formula & space group & case & theory & remark & result \\
\hline
ZnIn2SnAs4 & #121 & - & SCAN & doubtful: it includes the strain energy of another functional's geometry & E_form -0.26 eV atom⁻¹ \\
Zr2VMo2 & R-3m & - & r2SCAN+SOC & - & atomic volume 17.5 Å³/atom \\
Sc2CdSe4 & Fd-3m & - & DFT (LDA) & - & atomic volume 24.2 Å³/atom \\
Zn3Si & Cmmm & on the lattice of Cu3Si & DFT (r2SCAN) & doubtful & Fermi-surface average of v_F 14.04 10⁵ m/s \\
Y3Sc2AlN6 & #156 & - & DFT (LDA) & doubtful: it includes the strain energy of another functional's geometry & E_form -2.03 eV atom⁻¹ \\
FePdCu2 & P4mm & +1% uniaxial strain along [100] & DFT (r2SCAN) & - & near-Fermi-level density of states (DOS, window half-width ≈ 0.2 eV) 0.504 states/eV per atom; Fermi-surface average of v_F 4.935 10⁵ m/s; spin polarization P close to the Fermi level -43.44 %; largest local magnetic moment (spin contribution) 3.195 μB; strain energy per atom 0.487 meV per atom; σ (uniaxial, tension positive) 1.315 GPa \\
C2H6Zn & #14 & at 0.5 GPa & HSE06+D3 & - & distance from zinc to the furthest atom in its first coordination sphere 1.935 Å; volume strain ε_V -5.455 % \\
InGa4P2Sb3 & #160 & at 1 GPa & PET-MAD-S 1.6 (machine-learned potential) & - & wavenumber of the lowest-lying optical phonon at the Brillouin zone centre (negative if imaginary) 34.95 cm⁻¹ \\